DFT results

## Ba2PbSSe3Sn (space group #6), uniaxial strain ∥ [001]: -1%
GGA-PBEsol results
lowest optical phonon at the zone centre (negative if imaginary): 30.86 cm⁻¹

## Cd3Se4Sn (space group #121)
DFT-LDA results
remark: doubtful: it includes the strain energy of another functional's geometry
energy of formation: -0.38 eV per atom

## GaPtZn2 (space group #123)
GGA-PBEsol results
energy of formation: -0.33 eV per atom

## ordered Ta0.5Nb0.5W (space group #225)
rSCAN results
energy of formation: -0.06 eV per atom